Calculated properties

CsDyBeTe3 (110) (Cmcm, orthorhombic) | r2SCAN+rVV10 | surface energy 0.40 J/m²
ZrZn2Ge2 (Cmcm, orthorhombic) | r2SCAN, for the best-conducting or the mean polarisation (remark: above a zero of ε1 at 0.72 eV that is too damped to count) | energy of the lowest plasmon for the best-conducting or the mean polarisation 16.86 eV